r²SCAN run on cattierite (CoS2) finished: total magnetic moment per atom = 0.33 Bohr magnetons per atom; vs experiment: saturation moment per atom 0.283 μB (pyrite)
GGA-PBE run on CaMgTi4O8 (Amm2) finished: total magnetic moment per atom = 0.02 Bohr magnetons per atom
GGA-PBE run on Cu-Ni compound CuNi (No. 123) finished: total magnetic moment per atom = 0.23 Bohr magnetons per atom
GGA-PBEsol run on Co-Ag-Cu compound CoAgCu3 (No. 44), (010) surface plane, d_slab = 5.4 Å finished: total magnetic moment per atom = 0.36 Bohr magnetons per atom